DFT results

MoF6 adsorbed on TiN(111), with a full layer of NH in the places of the next N, coverage 1.08 per nm², intact
functional: r²SCAN+rVV10
remark: an idealized termination
d<sub>min</sub>(H···F) for N-H···F hydrogen bonds donated by the surface: 2.13 Å
largest adsorption-induced change in Mo-F bond length: 0.117 Å

atomic Cl on the β-Si<sub>3</sub>N<sub>4</sub>(0001) surface carrying 6.0 NH<sub>2</sub> and 6.0 NH per nm², coverage 0.67 per nm²
functional: r²SCAN+rVV10
remark: a self-trapped state could be lower; the gap nearly closes, so it's sensitive to the cell and method
d<sub>min</sub>(H···Cl) for N-H···Cl hydrogen bonds donated by the surface: 2.24 Å